Relaxed structures from a DFT study of these cases:
- dicarbonyl(methylcyclopentadienyl)(nitrosyl)molybdenum adsorbed on amorphous WO3 with 4.1 OH per nm² (a model of tungsten's native oxide)
- the reaction O-H* + Mo(MeCp)(CO)2(NO) → O-Mo(CO)2(NO)* + MeCpH (Mo(MeCp)(CO)2(NO) = dicarbonyl(methylcyclopentadienyl)(nitrosyl)molybdenum) on amorphous WO3 with 4.1 OH per nm² (a model of tungsten's native oxide)
- the reaction Mo(MeCp)(CO)2(NO) → Mo(MeCp)(CO)(NO)* + CO (Mo(MeCp)(CO)2(NO) = dicarbonyl(methylcyclopentadienyl)(nitrosyl)molybdenum) on amorphous WO3 with 4.1 OH per nm² (a model of tungsten's native oxide)
- the reaction Mo(MeCp)(CO)2(NO) → Mo(CO)2(NO)* + MeCp* (Mo(MeCp)(CO)2(NO) = dicarbonyl(methylcyclopentadienyl)(nitrosyl)molybdenum) on amorphous WO3 with 4.1 OH per nm² (a model of tungsten's native oxide)

They can include metastable forms and reference structures, such as a clean host or a free molecule. Learned potentials proposed many of the starting structures, and made any amorphous part.

A slab (C8H13MoNO78W24), relaxed in r2SCAN+rVV10 with the first 41 atoms held:
125
Lattice="13 0 0 -6.5 11.2583 0 0 0 32.5" pbc="T T F"
O 9.265 6.312 6
O 4.03 7.802 6.834
O 5.082 1.396 6.901
O 6.802 7.093 6.996
W 8.525 6.497 7.505
O 9.619 2.319 7.848
W 5.19 7.299 7.954
O -4.59 11.031 8.09
O 8.461 4.839 8.161
O -3.351 7.589 8.39
W 5.209 1.922 8.495
O -0.436 8.037 8.542
O 4.078 3.421 8.591
O 6.772 2.964 8.651
O 0 2.267 8.779
O 4.562 5.848 8.786
O 1.914 5.646 9.039
W 8.707 3.062 9.056
O 5.324 8.605 9.173
O 6.236 0.538 9.312
O -2.498 9.728 9.434
O 3.776 1.086 9.534
O 7.17 6.813 9.628
W -1.751 8.041 9.59
W 3.144 4.679 9.686
W -3.952 10.958 9.659
O -5.116 9.355 10.006
O -2.032 6.262 10.066
O 8.383 1.628 10.191
O 9.856 3.882 10.182
O 2.038 3.284 10.321
W 0.402 2.379 10.408
O 1.269 0.734 10.642
W 6.707 8.163 10.662
O -0.513 4.042 10.75
W 7.045 0.512 11.014
O 11.819 1.503 11.228
O 2.555 7.682 11.188
O 1.342 10.29 11.179
O 3.686 5.254 11.292
O -0.996 8.367 11.286
O 5.679 9.84 11.302
W -1.928 4.941 11.445
O 5.267 7.306 11.638
O 5.388 0.158 11.755
O -3.491 10.381 11.78
O 9.239 5.719 12.023
O 7.745 7.878 12.197
W 5.126 11.236 12.22
O -0.999 6.109 12.429
W 3.574 7.044 12.377
O 7.258 1.664 12.518
O 3.254 1.675 12.585
O 3.467 10.978 12.714
O 0.568 2.706 12.825
O 10.65 3.733 12.775
W 3.884 0.142 12.946
W -0.7 8.186 13.175
O -2.706 7.704 13.348
O 1.024 8.799 13.279
W 8.768 6.811 13.356
O 2.318 6.068 13.505
O 3.599 8.467 13.563
O -1.376 9.693 13.727
O 6.131 11.18 13.665
O 4.631 5.832 14.071
O 7.262 5.886 14.054
O 5.302 0.948 14.227
W 6.803 1.903 14.335
O 8.667 2.899 14.384
O 6.107 3.502 14.354
O 2.569 3.564 14.384
W 2.37 9.798 14.38
O 7.943 0.053 14.45
W 0.722 3.193 14.492
O -3.731 10.938 14.513
O 11.045 1.815 14.629
O 9.709 5.457 14.616
W 10.197 3.721 14.683
O -0.78 4.213 14.718
O -0.495 7.176 14.737
H -0.735 6.232 14.759
O 8.242 8.208 14.843
W 3.041 5.278 15.083
O 3.96 10.499 15.324
W 6.067 5.496 15.425
O 0.505 1.729 15.473
W 11.773 0.486 15.636
W -4.658 9.817 15.606
O 1.797 9.004 15.792
O 1.332 4.64 15.989
O 4.404 4.656 16.146
O 2.779 6.745 16.136
H 2.211 7.567 16.105
O 6.693 10.454 16.116
O 7.072 1.835 16.226
O 6.024 6.983 16.244
O 10.305 3.543 16.528
H 0.778 5.26 16.494
O 7.106 4.539 16.625
H 7.443 1.084 16.711
H 7.191 3.56 16.658
H 10.658 2.787 17.037
O -3.751 9.633 17.026
O 11.371 1.074 17.199
O 0.206 6.604 17.794
H 4.712 8.569 17.809
O 1.47 10.975 18.047
H 3.992 6.071 18.442
N 0.925 7.288 18.436
C 1.658 9.955 18.558
C 4.386 8.237 18.783
C 4.022 6.906 19.125
H 4.479 11.036 19.184
Mo 2.111 8.238 19.415
C 4.312 9.039 19.967
C 4.71 10.473 20.088
H 5.789 10.544 20.247
C 3.703 6.874 20.509
C 0.79 8.583 20.858
H 4.216 10.952 20.933
C 3.88 8.194 21.017
H 3.4 6.008 21.077
O 0.055 8.756 21.723
H 3.716 8.504 22.039

A slab (C8H13MoNO78W24), relaxed in r2SCAN+rVV10 with the first 41 atoms held:
125
Lattice="13 0 0 -6.5 11.2583 0 0 0 32.5" pbc="T T F"
O 9.265 6.312 6
O 4.03 7.802 6.834
O 5.082 1.396 6.901
O 6.802 7.093 6.996
W 8.525 6.497 7.505
O 9.619 2.319 7.848
W 5.19 7.299 7.954
O -4.59 11.031 8.09
O 8.461 4.839 8.161
O -3.351 7.589 8.39
W 5.209 1.922 8.495
O -0.436 8.037 8.542
O 4.078 3.421 8.591
O 6.772 2.964 8.651
O 0 2.267 8.779
O 4.562 5.848 8.786
O 1.914 5.646 9.039
W 8.707 3.062 9.056
O 5.324 8.605 9.173
O 6.236 0.538 9.312
O -2.498 9.728 9.434
O 3.776 1.086 9.534
O 7.17 6.813 9.628
W -1.751 8.041 9.59
W 3.144 4.679 9.686
W -3.952 10.958 9.659
O -5.116 9.355 10.006
O -2.032 6.262 10.066
O 8.383 1.628 10.191
O 9.856 3.882 10.182
O 2.038 3.284 10.321
W 0.402 2.379 10.408
O 1.269 0.734 10.642
W 6.707 8.163 10.662
O -0.513 4.042 10.75
W 7.045 0.512 11.014
O 11.819 1.503 11.228
O 2.555 7.682 11.188
O 1.342 10.29 11.179
O 3.686 5.254 11.292
O -0.996 8.367 11.286
O 5.681 9.835 11.316
W -1.929 4.941 11.455
O 5.279 7.291 11.639
O 5.377 0.173 11.749
O -3.502 10.408 11.787
O 9.25 5.75 12.025
O 7.761 7.887 12.187
W 5.117 11.236 12.224
O -0.997 6.112 12.447
W 3.582 7.035 12.363
O 7.239 1.662 12.512
O 3.262 1.705 12.626
O 3.462 10.959 12.72
O 10.624 3.745 12.772
O 0.637 2.822 12.863
W 3.885 0.158 12.952
W -0.708 8.159 13.185
O 1.012 8.71 13.297
W 8.746 6.806 13.371
O 2.367 6.005 13.469
O -2.699 7.667 13.474
O 3.594 8.445 13.564
O -1.386 9.687 13.669
O 6.12 11.206 13.668
O 7.229 5.89 14.028
O 4.642 5.836 14.094
O 5.311 0.92 14.25
W 6.803 1.912 14.328
O 8.622 2.871 14.319
O 6.072 3.49 14.357
W 2.394 9.772 14.404
O 1.419 11.256 14.449
W 0.705 3.244 14.546
O -3.732 10.937 14.524
O 10.936 1.759 14.643
O 9.634 5.431 14.632
O 2.59 3.485 14.742
W 10.143 3.708 14.7
O -0.922 4.059 14.784
O -0.476 7.225 14.844
O 8.17 8.223 14.813
W 3.081 5.296 15.099
O 3.946 10.457 15.333
H 0.465 5.796 15.363
H -1.262 7.063 15.404
O 0.415 1.77 15.506
O 1.091 5.047 15.513
W 6.088 5.492 15.463
W -4.707 9.823 15.586
W 11.73 0.5 15.66
O 1.81 8.951 15.799
O 6.665 10.475 16.11
O 7.11 1.86 16.222
O 4.448 4.672 16.181
O 2.871 6.719 16.227
H 2.278 7.518 16.17
O 6.072 6.981 16.27
O 10.128 3.487 16.542
H -0.094 10.343 16.528
H 7.301 3.566 16.636
O 7.187 4.543 16.607
H 4.169 0.559 16.729
H 7.434 1.081 16.693
O -2.241 7.084 16.929
O -3.825 9.612 17.018
H 10.516 2.758 17.065
O 11.297 1.06 17.22
C -0.064 10.514 17.596
C 4.352 0.814 17.771
H 4.631 1.872 17.803
N -1.767 7.784 17.762
H 1.824 9.481 18.228
H 3.425 0.691 18.33
C -1.04 11.247 18.335
C 0.941 10.038 18.494
Mo -1.067 8.914 18.975
C -0.646 11.177 19.704
C 0.566 10.458 19.802
C -0.296 7.425 20.021
C -2.735 8.851 20.047
H 5.317 0.365 20.529
O 0.201 6.571 20.608
O -3.718 8.868 20.639
H 1.109 10.25 20.711

A slab (C8H13MoNO78W24), relaxed in r2SCAN+rVV10 with the first 41 atoms held:
125
Lattice="13 0 0 -6.5 11.2583 0 0 0 32.5" pbc="T T F"
O 9.265 6.312 6
O 4.03 7.802 6.834
O 5.082 1.396 6.901
O 6.802 7.093 6.996
W 8.525 6.497 7.505
O 9.619 2.319 7.848
W 5.19 7.299 7.954
O -4.59 11.031 8.09
O 8.461 4.839 8.161
O -3.351 7.589 8.39
W 5.209 1.922 8.495
O -0.436 8.037 8.542
O 4.078 3.421 8.591
O 6.772 2.964 8.651
O 0 2.267 8.779
O 4.562 5.848 8.786
O 1.914 5.646 9.039
W 8.707 3.062 9.056
O 5.324 8.605 9.173
O 6.236 0.538 9.312
O -2.498 9.728 9.434
O 3.776 1.086 9.534
O 7.17 6.813 9.628
W -1.751 8.041 9.59
W 3.144 4.679 9.686
W -3.952 10.958 9.659
O -5.116 9.355 10.006
O -2.032 6.262 10.066
O 8.383 1.628 10.191
O 9.856 3.882 10.182
O 2.038 3.284 10.321
W 0.402 2.379 10.408
O 1.269 0.734 10.642
W 6.707 8.163 10.662
O -0.513 4.042 10.75
W 7.045 0.512 11.014
O 11.819 1.503 11.228
O 2.555 7.682 11.188
O 1.342 10.29 11.179
O 3.686 5.254 11.292
O -0.996 8.367 11.286
O 5.687 9.835 11.319
W -1.93 4.937 11.454
O 5.275 7.299 11.643
O 5.371 0.183 11.734
O -3.504 10.399 11.773
O 9.246 5.732 12.026
O 7.753 7.884 12.196
W 5.128 11.236 12.228
O -1.001 6.108 12.441
W 3.578 7.042 12.37
O 7.254 1.651 12.517
O 3.244 1.697 12.613
O 3.478 10.963 12.728
O 10.633 3.737 12.78
W 3.88 0.155 12.937
O 0.634 2.824 12.855
W -0.71 8.168 13.18
W 8.749 6.806 13.36
O -2.706 7.683 13.42
O 1.004 8.697 13.36
O 2.366 6.007 13.473
O 3.578 8.445 13.582
O -1.387 9.7 13.651
O 6.131 11.207 13.676
O 7.259 5.855 14.027
O 4.656 5.83 14.086
O 5.297 0.924 14.225
W 6.789 1.898 14.331
O 8.623 2.895 14.338
O 6.067 3.486 14.346
O 7.945 0.016 14.45
W 0.721 3.248 14.537
W 2.401 9.784 14.457
O -3.726 10.924 14.507
O 9.691 5.454 14.647
O 10.952 1.762 14.672
O 2.606 3.505 14.688
W 10.154 3.706 14.702
O -0.895 4.077 14.784
O -0.569 7.185 14.831
O 8.208 8.199 14.835
W 3.092 5.302 15.097
H -1.375 6.694 15.052
W 6.103 5.462 15.445
O 3.977 10.452 15.362
O 0.453 1.767 15.485
H 0.502 5.761 15.535
O 1.132 5.014 15.6
W -4.65 9.805 15.6
W 11.774 0.494 15.659
O 1.795 9 15.859
O 6.718 10.463 16.119
O 7.062 1.837 16.209
O 4.448 4.683 16.19
O 2.894 6.76 16.186
O 6.108 6.957 16.249
H 2.28 7.544 16.191
O 10.16 3.49 16.547
H 7.249 3.515 16.627
O 7.172 4.5 16.603
H 7.548 1.148 16.696
O -3.731 9.598 17.01
H 10.522 2.751 17.072
O 11.405 1.05 17.236
H 5.239 8.847 17.509
O 8.636 0.354 17.823
O 0.571 7.366 18.33
H 4.191 6.605 18.492
C 5.005 8.671 18.546
N 2.36 10.635 18.453
C 1.386 8.056 18.756
C 4.448 7.48 19.069
Mo 2.87 9.202 19.418
H 5.601 10.577 19.55
C 5.197 9.577 19.628
C 4.296 7.646 20.475
C 4.767 8.949 20.828
C 1.784 9.729 20.989
H 3.922 6.907 21.168
O 1.219 10.049 21.937
C 4.897 9.497 22.211
H 4.843 10.585 22.214
H 5.861 9.207 22.636
H 4.117 9.113 22.869

A slab (C8H13MoNO78W24), relaxed in r2SCAN+rVV10 with the first 41 atoms held:
125
Lattice="13 0 0 -6.5 11.2583 0 0 0 32.5" pbc="T T F"
O 9.265 6.312 6
O 4.03 7.802 6.834
O 5.082 1.396 6.901
O 6.802 7.093 6.996
W 8.525 6.497 7.505
O 9.619 2.319 7.848
W 5.19 7.299 7.954
O -4.59 11.031 8.09
O 8.461 4.839 8.161
O -3.351 7.589 8.39
W 5.209 1.922 8.495
O -0.436 8.037 8.542
O 4.078 3.421 8.591
O 6.772 2.964 8.651
O 0 2.267 8.779
O 4.562 5.848 8.786
O 1.914 5.646 9.039
W 8.707 3.062 9.056
O 5.324 8.605 9.173
O 6.236 0.538 9.312
O -2.498 9.728 9.434
O 3.776 1.086 9.534
O 7.17 6.813 9.628
W -1.751 8.041 9.59
W 3.144 4.679 9.686
W -3.952 10.958 9.659
O -5.116 9.355 10.006
O -2.032 6.262 10.066
O 8.383 1.628 10.191
O 9.856 3.882 10.182
O 2.038 3.284 10.321
W 0.402 2.379 10.408
O 1.269 0.734 10.642
W 6.707 8.163 10.662
O -0.513 4.042 10.75
W 7.045 0.512 11.014
O 11.819 1.503 11.228
O 2.555 7.682 11.188
O 1.342 10.29 11.179
O 3.686 5.254 11.292
O -0.996 8.367 11.286
O 5.688 9.833 11.317
W -1.932 4.936 11.452
O 5.274 7.296 11.644
O 5.378 0.175 11.739
O -3.5 10.404 11.766
O 9.239 5.73 12.032
O 7.746 7.881 12.202
W 5.129 11.236 12.227
O -1.005 6.108 12.44
W 3.577 7.036 12.367
O 7.242 1.666 12.514
O 3.261 1.706 12.606
O 3.477 10.958 12.725
O 10.632 3.734 12.774
W 3.88 0.158 12.935
O 0.646 2.834 12.86
W -0.719 8.164 13.178
W 8.741 6.801 13.369
O -2.712 7.679 13.422
O 0.995 8.685 13.371
O 2.381 5.999 13.473
O 3.574 8.443 13.581
O -1.395 9.695 13.658
O 6.135 11.208 13.67
O 4.665 5.841 14.114
O 7.256 5.862 14.057
O 5.303 0.917 14.231
W 6.799 1.886 14.33
O 8.623 2.887 14.333
O 7.945 0.009 14.435
O 6.077 3.47 14.393
W 0.724 3.261 14.541
W 2.414 9.779 14.451
O -3.753 10.935 14.48
O 9.69 5.449 14.647
O 10.96 1.764 14.652
O 2.607 3.509 14.722
W 10.157 3.697 14.695
O -0.899 4.082 14.781
O -0.579 7.16 14.827
O 8.218 8.203 14.856
H -1.376 6.64 15.016
W 3.099 5.312 15.116
O 3.977 10.465 15.34
H 0.495 5.802 15.43
O 0.44 1.785 15.495
W 6.103 5.466 15.485
O 1.119 5.051 15.557
W -4.655 9.824 15.598
W 11.775 0.504 15.666
O 1.819 9.016 15.872
O 6.721 10.497 16.122
O 7.11 1.793 16.225
O 4.451 4.68 16.208
O 2.892 6.763 16.201
H 2.313 7.573 16.213
O 6.124 6.948 16.301
O 10.156 3.479 16.538
H 7.563 1.045 16.629
H 7.28 3.513 16.64
O 7.191 4.493 16.63
H -3.121 6.889 16.933
O -3.679 9.659 16.976
H 10.574 2.779 17.076
O 11.342 1.071 17.221
H -1.051 8.681 17.334
H 0.182 7.446 17.584
C -2.792 6.569 17.912
C -0.624 8.001 18.072
H 8.646 5.079 18.475
C -1.65 7.055 18.602
C 9.547 5.611 18.735
O 6.846 8.81 18.818
H -0.176 8.593 18.87
N 7.837 8.389 19.28
Mo -3.582 7.705 19.844
C -2.722 5.503 19.942
C -1.61 6.392 19.866
C -2.821 9.514 20.066
O -2.332 10.553 20.128
H -0.847 6.525 20.619
H 10.039 4.859 20.774
C -4.138 7.687 21.745
O 8.545 7.632 22.849

A slab (C8H13MoNO78W24), relaxed in r2SCAN+rVV10 with the first 41 atoms held:
125
Lattice="13 0 0 -6.5 11.2583 0 0 0 32.5" pbc="T T F"
O 9.265 6.312 6
O 4.03 7.802 6.834
O 5.082 1.396 6.901
O 6.802 7.093 6.996
W 8.525 6.497 7.505
O 9.619 2.319 7.848
W 5.19 7.299 7.954
O -4.59 11.031 8.09
O 8.461 4.839 8.161
O -3.351 7.589 8.39
W 5.209 1.922 8.495
O -0.436 8.037 8.542
O 4.078 3.421 8.591
O 6.772 2.964 8.651
O 0 2.267 8.779
O 4.562 5.848 8.786
O 1.914 5.646 9.039
W 8.707 3.062 9.056
O 5.324 8.605 9.173
O 6.236 0.538 9.312
O -2.498 9.728 9.434
O 3.776 1.086 9.534
O 7.17 6.813 9.628
W -1.751 8.041 9.59
W 3.144 4.679 9.686
W -3.952 10.958 9.659
O -5.116 9.355 10.006
O -2.032 6.262 10.066
O 8.383 1.628 10.191
O 9.856 3.882 10.182
O 2.038 3.284 10.321
W 0.402 2.379 10.408
O 1.269 0.734 10.642
W 6.707 8.163 10.662
O -0.513 4.042 10.75
W 7.045 0.512 11.014
O 11.819 1.503 11.228
O 2.555 7.682 11.188
O 1.342 10.29 11.179
O 3.686 5.254 11.292
O -0.996 8.367 11.286
O 5.692 9.83 11.321
W -1.933 4.934 11.454
O 5.28 7.29 11.638
O 5.37 0.187 11.737
O -3.505 10.401 11.776
O 9.241 5.737 12.037
O 7.749 7.888 12.204
W 5.132 11.236 12.226
O -1.007 6.109 12.441
W 3.581 7.041 12.366
O 7.249 1.662 12.507
O 3.24 1.697 12.621
O 3.481 10.963 12.719
O 10.621 3.741 12.78
W 3.88 0.156 12.942
O 0.642 2.843 12.862
W -0.716 8.165 13.176
W 8.742 6.81 13.37
O -2.71 7.686 13.436
O 1.003 8.665 13.365
O 2.393 5.997 13.47
O 3.589 8.447 13.571
O -1.38 9.701 13.646
O 6.134 11.221 13.672
O 4.673 5.849 14.123
O 7.266 5.871 14.067
O 5.304 0.939 14.218
W 6.797 1.904 14.328
O 8.616 2.89 14.364
O 6.085 3.496 14.355
W 2.407 9.773 14.446
O 1.426 11.242 14.407
W 0.724 3.27 14.541
O -3.719 10.929 14.518
O 10.954 1.778 14.653
O 2.604 3.508 14.738
W 10.154 3.705 14.71
O 9.696 5.457 14.659
O -0.903 4.09 14.789
O -0.572 7.164 14.83
O 8.212 8.214 14.858
H -1.381 6.662 15.017
W 3.109 5.313 15.116
O 3.973 10.476 15.335
H 0.511 5.842 15.364
O 0.436 1.795 15.497
O 1.117 5.078 15.528
W 6.111 5.456 15.491
W -4.664 9.827 15.611
W 11.761 0.511 15.66
O 1.837 8.997 15.867
O 6.705 10.493 16.114
O 7.074 1.748 16.212
O 4.459 4.664 16.204
O 2.907 6.751 16.215
H 2.327 7.562 16.242
O 6.129 6.936 16.316
H 6.938 0.886 16.634
O 10.163 3.491 16.552
O 7.188 4.479 16.637
H 7.265 3.503 16.689
O -0.636 10.386 16.659
H -3.079 7.026 16.937
O -3.769 9.629 17.039
H 10.518 2.739 17.069
H -0.848 5.493 17.118
O 11.342 1.077 17.221
N -0.716 9.506 17.443
C -2.548 6.768 17.841
C -1.366 5.98 17.93
Mo -0.867 8.193 18.675
C 1.094 8.129 18.916
O 2.235 8.047 19.042
H 0.964 5.032 19.145
C -2.924 7.147 19.153
C -1.01 5.856 19.304
H -3.784 7.741 19.421
C 0.124 5.048 19.841
H -0.196 4.015 20.001
C -1.967 6.582 20.053
C -1.003 9.547 20.103
H 0.478 5.438 20.795
O -1.128 10.327 20.939
H -1.972 6.684 21.128

A slab (C8H13MoNO78W24), relaxed in r2SCAN+rVV10 with the first 41 atoms held:
125
Lattice="13 0 0 -6.5 11.2583 0 0 0 32.5" pbc="T T F"
O 9.265 6.312 6
O 4.03 7.802 6.834
O 5.082 1.396 6.901
O 6.802 7.093 6.996
W 8.525 6.497 7.505
O 9.619 2.319 7.848
W 5.19 7.299 7.954
O -4.59 11.031 8.09
O 8.461 4.839 8.161
O -3.351 7.589 8.39
W 5.209 1.922 8.495
O -0.436 8.037 8.542
O 4.078 3.421 8.591
O 6.772 2.964 8.651
O 0 2.267 8.779
O 4.562 5.848 8.786
O 1.914 5.646 9.039
W 8.707 3.062 9.056
O 5.324 8.605 9.173
O 6.236 0.538 9.312
O -2.498 9.728 9.434
O 3.776 1.086 9.534
O 7.17 6.813 9.628
W -1.751 8.041 9.59
W 3.144 4.679 9.686
W -3.952 10.958 9.659
O -5.116 9.355 10.006
O -2.032 6.262 10.066
O 8.383 1.628 10.191
O 9.856 3.882 10.182
O 2.038 3.284 10.321
W 0.402 2.379 10.408
O 1.269 0.734 10.642
W 6.707 8.163 10.662
O -0.513 4.042 10.75
W 7.045 0.512 11.014
O 11.819 1.503 11.228
O 2.555 7.682 11.188
O 1.342 10.29 11.179
O 3.686 5.254 11.292
O -0.996 8.367 11.286
O 5.689 9.834 11.313
W -1.931 4.936 11.449
O 5.275 7.296 11.643
O 5.375 0.176 11.74
O -3.502 10.404 11.773
O 9.24 5.727 12.031
O 7.748 7.88 12.2
W 5.132 11.234 12.227
O -1.004 6.107 12.438
W 3.577 7.038 12.368
O 7.241 1.658 12.518
O 3.259 1.7 12.624
O 3.481 10.955 12.724
O 10.637 3.727 12.765
W 3.882 0.152 12.944
O 0.647 2.834 12.861
W -0.715 8.164 13.175
W 8.743 6.801 13.367
O -2.712 7.68 13.419
O 0.998 8.682 13.369
O 2.384 5.996 13.468
O 3.575 8.441 13.584
O -1.389 9.693 13.659
O 6.139 11.199 13.669
O 4.665 5.836 14.111
O 7.258 5.86 14.056
O 5.308 0.912 14.238
W 6.802 1.883 14.336
O 8.622 2.887 14.313
O 7.952 0.009 14.443
O 6.076 3.467 14.387
W 0.725 3.255 14.543
W 2.415 9.776 14.461
O -3.733 10.922 14.503
O 10.959 1.754 14.644
O 9.696 5.45 14.643
O 2.608 3.501 14.728
W 10.157 3.692 14.677
O -0.9 4.072 14.78
O -0.579 7.153 14.819
O 8.214 8.198 14.852
H -1.383 6.639 14.997
W 3.1 5.305 15.112
O 3.979 10.457 15.344
H 0.495 5.806 15.397
O 0.44 1.772 15.49
O 1.117 5.055 15.532
W 6.103 5.459 15.48
W -4.655 9.811 15.609
W 11.776 0.502 15.663
O 1.809 9.007 15.873
O 6.717 10.479 16.125
O 7.118 1.819 16.226
O 4.452 4.675 16.205
O 2.892 6.754 16.202
H 2.294 7.548 16.223
O 6.118 6.94 16.305
O 10.148 3.468 16.514
O 7.191 4.495 16.629
H 7.644 1.156 16.685
H 7.283 3.513 16.658
H -3.563 6.242 17.015
O -3.72 9.623 17.012
H 10.565 2.778 17.066
O 11.34 1.066 17.217
H -0.768 6.79 17.433
H -1.254 8.482 17.516
C -3.55 6.573 18.043
C -1.141 7.567 18.102
O -0.35 3.967 18.427
H 7.384 6.086 18.732
C -2.45 7.19 18.711
H -0.385 7.742 18.867
O 8.471 2.549 18.98
C -1.295 4.346 18.971
C 8.358 6.494 18.954
C 9.081 3.475 19.302
Mo -2.921 5.107 19.785
C -2.871 7.475 20.036
C 8.776 7.051 20.186
H -2.265 7.947 20.795
H 8.178 7.138 21.08
N -2.524 4.478 21.445
O -2.282 4.137 22.537

A slab (C8H13MoNO78W24), relaxed in r2SCAN+rVV10 with the first 41 atoms held:
125
Lattice="13 0 0 -6.5 11.2583 0 0 0 32.5" pbc="T T F"
O 9.265 6.312 6
O 4.03 7.802 6.834
O 5.083 1.396 6.901
O 6.802 7.093 6.996
W 8.525 6.497 7.505
O 9.619 2.319 7.848
W 5.19 7.299 7.954
O -4.59 11.031 8.09
O 8.461 4.839 8.161
O -3.351 7.589 8.39
W 5.209 1.922 8.495
O -0.436 8.037 8.541
O 4.078 3.421 8.591
O 6.772 2.964 8.651
O 0 2.267 8.779
O 4.562 5.848 8.786
O 1.914 5.646 9.039
W 8.707 3.062 9.056
O 5.324 8.605 9.173
O 6.236 0.538 9.312
O -2.498 9.727 9.434
O 3.776 1.086 9.534
O 7.17 6.813 9.628
W -1.751 8.041 9.59
W 3.143 4.679 9.686
W -3.952 10.958 9.659
O -5.116 9.355 10.006
O -2.032 6.262 10.066
O 8.383 1.628 10.191
O 9.856 3.882 10.182
O 2.038 3.284 10.321
W 0.402 2.379 10.408
O 1.269 0.734 10.642
W 6.707 8.163 10.662
O -0.513 4.042 10.75
W 7.045 0.512 11.014
O 11.819 1.503 11.228
O 2.555 7.682 11.188
O 1.342 10.29 11.179
O 3.686 5.254 11.291
O -0.996 8.367 11.286
O 5.686 9.845 11.313
W -1.919 4.938 11.437
O 5.262 7.312 11.652
O 5.387 0.159 11.763
O -3.499 10.378 11.791
O 9.224 5.7 12.01
O 7.749 7.864 12.185
W 5.141 11.242 12.231
O -1.009 6.118 12.436
W 3.571 7.028 12.369
O 7.239 1.692 12.507
O 3.262 1.674 12.622
O 3.481 10.974 12.725
O 0.579 2.736 12.846
O 10.654 3.739 12.779
W 3.895 0.131 12.945
W -0.704 8.18 13.172
W 8.755 6.779 13.336
O 1.008 8.798 13.296
O -2.728 7.688 13.391
O 2.315 6.062 13.529
O 3.575 8.458 13.566
O -1.399 9.685 13.727
O 6.151 11.178 13.68
O 4.619 5.855 14.103
O 7.248 5.876 14.056
O 5.319 0.931 14.26
W 6.807 1.917 14.318
O 8.66 2.9 14.349
O 7.954 0.057 14.44
O 6.083 3.5 14.372
W 2.393 9.802 14.382
W 0.719 3.207 14.518
O 2.574 3.562 14.468
O -3.737 10.921 14.528
O 11.031 1.801 14.636
O 9.69 5.455 14.626
W 10.189 3.721 14.68
O -0.813 4.187 14.745
O -0.487 7.189 14.746
H -0.859 6.297 14.842
O 8.123 8.241 14.77
W 3.03 5.306 15.116
O 3.976 10.493 15.321
W 6.061 5.509 15.449
O 0.496 1.738 15.493
W 11.778 0.495 15.647
W -4.681 9.79 15.577
O 1.818 9.035 15.814
O 1.267 4.695 15.969
H 2.222 7.595 16.121
O 7.12 1.865 16.225
O 4.401 4.679 16.171
O 2.756 6.754 16.195
O 6.728 10.479 16.153
O 6.051 6.996 16.264
H 4.029 0.919 16.395
H 0.634 5.305 16.38
H -0.302 10.515 16.368
O 10.246 3.512 16.525
H 7.62 1.149 16.632
H 7.235 3.572 16.64
O 7.122 4.55 16.628
O -3.69 9.447 16.974
H 10.646 2.794 17.051
O 11.366 1.064 17.213
O -1.108 6.24 17.311
C -0.537 10.473 17.423
C 4.119 1.055 17.472
H 4.577 2.036 17.629
N -1.614 7.274 17.612
H 3.125 1.076 17.922
C -1.529 11.257 18.087
Mo -2.107 8.895 18.2
H 0.853 8.9 18.189
C 0.058 9.602 18.386
C -5.523 10.691 19.233
O 6.681 9.916 19.409
C -1.558 10.853 19.442
C -0.575 9.829 19.637
C -3.139 8.09 19.689
H -2.214 11.255 20.2
O -3.628 7.646 20.633
H -0.328 9.355 20.574
